Calculated properties

ordered Mg₀.₅Cd₀.₅Cu₂SiSe₄ (Pm, No. 6) was studied in MACE-MPA-0 (machine-learned potential), where its bulk elastic modulus equals 57 GPa. Within RPBE, AlN (Fm-3m) is found to have a bulk elastic modulus of 243 GPa. As measured, it has a bulk modulus of 221 GPa (rocksalt). Within SevenNet-0 (machine-learned potential), MgZnHfSnO₆ (R3, No. 146) is found to have a bulk elastic modulus of 161 GPa. Hf3Co2RuB3 (Amm2) was studied in SevenNet-0 (machine-learned potential), where its bulk elastic modulus equals 211 GPa.